Simulation summary

We ran one-shot HSE06 on r2SCAN+rVV10 orbitals and geometries on a free-standing (110) film of 6 cation layers cut from tetragonal (P42/nmc) ZrO2 (indexed on a 3.6 × 3.6 × 5.2 Å cell, with 1 NH3 taken up on each face per 26 Å² cell) (remark: this method missed its lab check; it may have no barrier to the lower form; sensitive to the arrangement of H; only metastable; the k-mesh can miss a band edge) and found that its ionization energy from the bulk VBM at the surface with the higher vacuum level is 7.44 eV and its IE from the bulk valence band edge (lower-E_vac face) is 7.39 eV.
We ran r2SCAN+rVV10 on a free-standing (010) film of 6 cation layers cut from antipolar orthorhombic (Pbca) HfO2 (indexed on a 10.0 × 5.2 × 5.0 Å cell, with 2 H2O taken up on each face per 50 Å² cell) (remark: not checked against measurements; sensitive to the arrangement of H; the k-mesh can miss a band edge) and found that its mean IE of the two faces is 7.08 eV, its mean of the top- and bottom-surface EAs is 2.28 eV and its theoretical band gap Eg (counting any surface states) is 4.79 eV.
When an unsupported (0001) nanosheet of 6 cation layers taken from the wurtzite polymorph of AlN (P6_3mc) (2×2 supercell, 3 F⁻ adsorbed on the positive surface and as many H⁺ on the negative surface per 33 Å² cell) is calculated with one-shot HSE06 on r2SCAN+rVV10 orbitals and geometries (remark: this method missed its lab check; sensitive to the arrangement of H; the k-mesh can miss a band edge), the bulk-referenced IP on the positive side of the polarization is 10.20 eV and the IP (bulk VBM, P⁻ surface) is 4.82 eV.
When a vacuum-separated HfO2 (-111) slab containing 6 cation layers and constructed from the monoclinic structure (space group P21/c) (clean surfaces, 1 Ca substituting for Hf and 1 O vacancy per 44 Å² cell, dopants in the central layers) is calculated with one-shot HSE06 on r2SCAN+rVV10 orbitals and geometries (remark: not checked against measurements; the k-mesh can miss a band edge), the ionization energy of the surface with the higher vacuum level is 7.60 eV, the ionization energy of the surface with the lower vacuum level is 7.45 eV, the electron affinity of the surface with the higher vacuum level is 2.93 eV, the electron affinity relative to the lower of the film's two vacuum levels is 2.77 eV and the theoretical band gap Eg (counting any surface states) is 4.68 eV.